PET-MAD-S 1.6 (machine-learned potential) gives MoSi4C5 (#156) an elastic constant C44 of 92.04 GPa and a Poisson's ratio (Hill average) of 0.248.

PET-OMAD-S (machine-learned potential) gives intermetallic Ti3Ta3Ru4Cu2 (#164) an elastic constant C44 of 28.64 GPa, a Poisson's ratio (Hill average) of 0.403, a longitudinal speed of sound in a polycrystal of 4.770 km/s, a transverse speed of sound in a polycrystal of 1.925 km/s and an elastic Debye temperature of 265.1 K.

PET-MAD-S 1.6 (machine-learned potential) gives ordered TlCl0.5Br0.5 (#166) an elastic constant C44 of 12.67 GPa, a Poisson's ratio (Hill average) of 0.372, a longitudinal speed of sound in a polycrystal of 2.086 km/s, a transverse speed of sound in a polycrystal of 0.942 km/s and an elastic Debye temperature of 96.51 K.

DFT (PBE) predicts that InAlO3 (indium aluminum oxide) (#155) has an elastic constant C44 of 75.56 GPa, a highest zone-centre vibration of the computed cell of 651.0 cm⁻¹, a Poisson's ratio (Hill average) of 0.304, a longitudinal speed of sound in a polycrystal of 7.200 km/s, a transverse speed of sound in a polycrystal of 3.823 km/s and an elastic Debye temperature of 573.4 K.

GFN1-xTB (tight binding) predicts that ordered Sn0.25Ge0.125Si0.625 (#160) has an elastic constant C44 of 25.94 GPa, a Poisson's ratio (Hill average) of 0.312 and a Vickers hardness (empirical estimate) of 4.483 GPa.

CHGNet 0.3.0 (machine-learned potential) predicts that Ti3Ni3O8 (titanium nickel oxide) (#166) has an elastic constant C44 of 13.87 GPa, a highest zone-centre vibration of the computed cell of 525.2 cm⁻¹, a Poisson's ratio (Hill average) of 0.418, a longitudinal speed of sound in a polycrystal of 5.993 km/s, a transverse speed of sound in a polycrystal of 2.254 km/s and an elastic Debye temperature of 341.8 K.

PET-MAD-S 1.6 (machine-learned potential) predicts that ordered HgS0.2Se0.8 (#160) has an elastic constant C44 of 10.91 GPa, a Poisson's ratio (Hill average) of 0.378, a longitudinal speed of sound in a polycrystal of 2.877 km/s, a transverse speed of sound in a polycrystal of 1.273 km/s and an elastic Debye temperature of 139.2 K.

PET-OMAD-S (machine-learned potential) gives Cd2HgS2Te (#156) an elastic constant C44 of 11.23 GPa, a Poisson's ratio (Hill average) of 0.377, a longitudinal speed of sound in a polycrystal of 3.360 km/s, a transverse speed of sound in a polycrystal of 1.491 km/s and an elastic Debye temperature of 165.4 K.

GFN1-xTB (tight binding) predicts that lonsdaleite (C) (#194) has an elastic constant C44 of 444.9 GPa, a Poisson's ratio (Hill average) of 0.133, a longitudinal speed of sound in a polycrystal of 18.43 km/s, a transverse speed of sound in a polycrystal of 11.98 km/s and an elastic Debye temperature of 2206 K. When C (cubic, Fd-3m) is measured, the transverse speed of sound is 12.31 km/s (298 K, quasi-isotropic). When C (diamond, Fd-3m) is measured, the Poisson's ratio is 0.07 (298 K), the longitudinal speed of sound is 18000 m/s, or 18 km/s (average value) and the Debye temperature is 1860 K (approximate).

DFT (PBE) gives LiGaSe2 (lithium gallium selenide) (#160) (remark: doubtful) an elastic constant C44 of 10.11 GPa, a Poisson's ratio (Hill average) of 0.318, a longitudinal speed of sound in a polycrystal of 3.513 km/s, a transverse speed of sound in a polycrystal of 1.815 km/s and an elastic Debye temperature of 209.2 K.

PBE+D3(BJ) predicts that H2ZnO2 (#164) has an elastic constant C44 of 25.88 GPa and a Poisson's ratio (Hill average) of 0.263.

PET-OMat-S+D3(BJ) (machine-learned potential) predicts that InAl2P3 (indium aluminum phosphide) (#156) has an elastic constant C44 of 34.68 GPa.

PET-MAD-S 1.6+D3(BJ) (machine-learned potential) gives TiAsCl (#156) an elastic constant C44 of 17.26 GPa.

r2SCAN meta-GGA predicts that MoO3 (P6/mmm) has an elastic constant C44 of 59.70 GPa, a Poisson's ratio (Hill average) of 0.239, a longitudinal speed of sound in a polycrystal of 9.002 km/s, a transverse speed of sound in a polycrystal of 5.273 km/s and an elastic Debye temperature of 707.7 K. Experiment gives MoO3 (Pnma) a Debye temperature of 340 K (calorimetric, specific heat).

MACE-MPA-0 (machine-learned potential) gives YSc3B8 (yttrium scandium boride) (#191) an elastic constant C44 of 152.6 GPa, a highest zone-centre vibration of the computed cell of 757.6 cm⁻¹, an energy of mixing from ScB2 and YB2 in the P6/mmm structure of 26.30 meV/atom, a Poisson's ratio (Hill average) of 0.187, a longitudinal speed of sound in a polycrystal of 10.25 km/s and a transverse speed of sound in a polycrystal of 6.359 km/s.

PET-OMAD-S (machine-learned potential) predicts that In8SbP3As4 (#160) has an elastic constant C44 of 22.79 GPa, a highest zone-centre vibration of the computed cell of 297.6 cm⁻¹, an energy of mixing from In2PAs and In2SbAs in the R3m structure of 9.607 meV/atom, a Poisson's ratio (Hill average) of 0.296, a Vickers hardness (empirical estimate) of 3.945 GPa and a longitudinal speed of sound in a polycrystal of 4.112 km/s.

PET-MAD-S 1.6 (machine-learned potential) predicts that intermetallic HfNbV4 (#166) has an elastic constant C44 of 54.70 GPa and a highest zone-centre vibration of the computed cell of 245.7 cm⁻¹.

SevenNet-0 (machine-learned potential) predicts that ordered Mg0.5Zn0.5O (#156) has an elastic constant C44 of 43.11 GPa, a Poisson's ratio (Hill average) of 0.341, a longitudinal speed of sound in a polycrystal of 6.668 km/s, a transverse speed of sound in a polycrystal of 3.276 km/s and an elastic Debye temperature of 474.3 K.

MACE-MPA-0 (machine-learned potential) predicts that Y2InAlO6 (R3) has an elastic constant C44 of 68.29 GPa, a highest zone-centre vibration of the computed cell of 606.5 cm⁻¹, a Poisson's ratio (Hill average) of 0.315, a longitudinal speed of sound in a polycrystal of 6.757 km/s, a transverse speed of sound in a polycrystal of 3.510 km/s and an elastic Debye temperature of 500.9 K.

EAM (force field) gives intermetallic TiMoW2Fe8 (#156) an elastic constant C44 of 80.64 GPa, a highest zone-centre vibration of the computed cell of 434.7 cm⁻¹ and an energy of mixing from TiMo3Fe8 and TiW3Fe8 in the P3m1 structure of 17.39 meV/atom.

PET-OMat-S (machine-learned potential) predicts that KTiPBr (#160) has an elastic constant C44 of 17.02 GPa, a Poisson's ratio (Hill average) of 0.296, a longitudinal speed of sound in a polycrystal of 4.169 km/s, a transverse speed of sound in a polycrystal of 2.245 km/s and an elastic Debye temperature of 255.0 K.

PBEsol+D3(BJ) gives CaPb3I8 (calcium lead iodide) (#164) an elastic constant C44 of 16.09 GPa, a highest zone-centre vibration of the computed cell of 200.1 cm⁻¹, an energy of mixing from PbI2 and CaI2 in the P-3m1 structure of 0.157 meV/atom and a Poisson's ratio (Hill average) of 0.312.

PET-OMat-S (machine-learned potential) predicts that intermetallic CoAg (#187) has an elastic constant C44 of 31.98 GPa.

DFT (PBEsol) predicts that intermetallic CoCuAl (#216) has an elastic constant C44 of 13.32 GPa.